Calculated properties

We ran MACE-MPA-0 (machine-learned potential) on Mg6CuS7 (space group R-3m) and found that its wavenumber of the lowest-lying optical phonon at the Brillouin zone centre (negative if imaginary) is 23.11 cm^-1.
We ran PET-OMAD-S (machine-learned potential) on ordered Cd0.2Zn0.8S (space group R3m) and found that its wavenumber of the lowest-lying optical phonon at the Brillouin zone centre (negative if imaginary) is 37.65 cm^-1.
We ran GGA-PBEsol on Ni3SeO6 (space group R3) (remark: not the ground state) and found that its wavenumber of the lowest-lying optical phonon at the Brillouin zone centre (negative if imaginary) is 153.4 cm^-1.
When TiAlCu2 (space group P4mm) is calculated with MACE-MPA-0 (machine-learned potential), the wavenumber of the lowest-lying optical phonon at the Brillouin zone centre (negative if imaginary) is 153.6 cm^-1.
When ordered Ta0.5Nb0.5C (space group C2/m) is calculated with MACE-MPA-0 (machine-learned potential), the wavenumber of the lowest-lying optical phonon at the Brillouin zone centre (negative if imaginary) is 94.22 cm^-1.
We ran DFT-LDA on Te-I (-1.5% uniaxial strain along [11-20]) and found that its wavenumber of the lowest-lying optical phonon at the Brillouin zone centre (negative if imaginary) is 77.43 cm^-1.
When Ca2TiPbO6 (space group P4/mmm) is calculated with MACE-MPA-0 (machine-learned potential), the wavenumber of the lowest-lying optical phonon at the Brillouin zone centre (negative if imaginary) is -257.4 cm^-1.
When CuPt-ordered Ga0.5Al0.5As (space group R3m) (+3% uniaxial strain along [1-100]) is calculated with DFT-LDA, the wavenumber of the lowest-lying optical phonon at the Brillouin zone centre (negative if imaginary) is 63.85 cm^-1.
When As2OTe2 (space group P4/nmm) is calculated with MACE-MPA-0 (machine-learned potential), the wavenumber of the lowest-lying optical phonon at the Brillouin zone centre (negative if imaginary) is -245.6 cm^-1.
We ran PET-OMat-S (machine-learned potential) on FeNiZnPb (space group P4mm) and found that its wavenumber of the lowest-lying optical phonon at the Brillouin zone centre (negative if imaginary) is 59.30 cm^-1.
When alpha-NaFeO2-type NaInO2 (space group R-3m) (on the lattice of CuInO2) is calculated with PET-OMat-S (machine-learned potential), the wavenumber of the lowest-lying optical phonon at the Brillouin zone centre (negative if imaginary) is -267.1 cm^-1.
We ran r2SCAN meta-GGA on Ga2AlPAs2 (space group P3m1) (+0.75% biaxial strain in the (11-20) plane) and found that its wavenumber of the lowest-lying optical phonon at the Brillouin zone centre (negative if imaginary) is 61.18 cm^-1, its average electronic part of the relative permittivity is 9.832 and its zero-frequency electronic refractive index (directional average) is 3.135.
We ran PBE+D3(BJ) on ordered In0.25Ga0.75Te0.5Se0.5 (space group P3m1) and found that its wavenumber of the lowest-lying optical phonon at the Brillouin zone centre (negative if imaginary) is 18.08 cm^-1.
When 3R-CuInO2 (-1% biaxial strain in the (10-10) plane) is calculated with PET-OMat-S (machine-learned potential), the wavenumber of the lowest-lying optical phonon at the Brillouin zone centre (negative if imaginary) is 126.2 cm^-1.
When RuNiGa2 (space group P4/mmm) is calculated with DFT-LDA, the wavenumber of the lowest-lying optical phonon at the Brillouin zone centre (negative if imaginary) is 124.7 cm^-1.
When Be2BVO6 (space group R3) is calculated with PET-OMat-S (machine-learned potential), the wavenumber of the lowest-lying optical phonon at the Brillouin zone centre (negative if imaginary) is 167.0 cm^-1.
When Sr2CP2Cl2 (space group C2/m) is calculated with PET-OMat-S+D3(BJ) (machine-learned potential), the wavenumber of the lowest-lying optical phonon at the Brillouin zone centre (negative if imaginary) is 45.39 cm^-1.
We ran SevenNet-0 (machine-learned potential) on RuPdNi2Ge4 (space group Pm) and found that its wavenumber of the lowest-lying optical phonon at the Brillouin zone centre (negative if imaginary) is 58.25 cm^-1.
We ran MACE-MPA-0 (machine-learned potential) on Ca4ZnO5 (space group I4/m) and found that its wavenumber of the lowest-lying optical phonon at the Brillouin zone centre (negative if imaginary) is -131.3 cm^-1.
When InGaAlSb3 (space group Imm2) is calculated with GGA-PBEsol, the wavenumber of the lowest-lying optical phonon at the Brillouin zone centre (negative if imaginary) is 41.04 cm^-1.
When Pb2ZnCl6 (space group I4/mmm) is calculated with PET-OMAD-S (machine-learned potential), the wavenumber of the lowest-lying optical phonon at the Brillouin zone centre (negative if imaginary) is -67.58 cm^-1.
We ran SevenNet-l3i5+D3(BJ) (machine-learned potential) on ordered Sn0.5Si0.5O2 (space group Cmmm) and found that its wavenumber of the lowest-lying optical phonon at the Brillouin zone centre (negative if imaginary) is 135.7 cm^-1.
When ordered ZrSi0.75Ge0.25 (space group P2/m) is calculated with PET-OMAD-S (machine-learned potential), the wavenumber of the lowest-lying optical phonon at the Brillouin zone centre (negative if imaginary) is -108.4 cm^-1.
We ran r2SCAN meta-GGA on SnSi3C4 (space group P-43m) (-2.4% uniaxial strain along [111]) and found that its wavenumber of the lowest-lying optical phonon at the Brillouin zone centre (negative if imaginary) is 228.5 cm^-1, its average electronic part of the relative permittivity is 7.310 and its zero-frequency electronic refractive index (directional average) is 2.704.